First-principles data

Formula, Space group, Theory, Result
Sr₆Ag₁₆N, "Im3̄m, #229", r2SCAN meta-GGA, perceptual lightness L* 85; a* 0.00; b* 4; C*ab 4
Mg4W2O9, C2/c, r²SCAN+U, electron mass 4° off the ab-plane normal 4.7 m₀; electron effective mass along b 4.9 m₀; effective mass mn* for electrons 4° away from the a axis 7.2 m₀
Ba₃Au₄Sb₄, "Immm, #71", r²SCAN+rVV10, volume per atom 29.0 Å³ per atom
AgZn6Al5, C2/m, r2SCAN meta-GGA, interband ε2 at 0.5 eV 246; interband ε2 at 0.75 eV 129; interband ε2 at 1 eV 52; interband ε2 at 1.25 eV 29; interband ε2 at 1.5 eV 20; interband ε2 at 2 eV 19
YbPS3, P21/c, r2SCAN meta-GGA, volume per atom 21.5 Å³ per atom
AgMgGaSe3, Cm, r²SCAN+rVV10, C11 86.9 GPa; C12 34.4 GPa; C13 46.3 GPa; C22 79.9 GPa; C23 44.8 GPa; C33 86.2 GPa
Mg₄Zn₃, "P6/mmm, #191", r2SCAN meta-GGA, volume per atom 18.3 Å³ per atom
Ba₂AuGa₂, "C2/c, #15", r2SCAN meta-GGA, Re εr at 633 nm wavelength 0.00; dielectric loss factor ε″ at 633 nm wavelength 16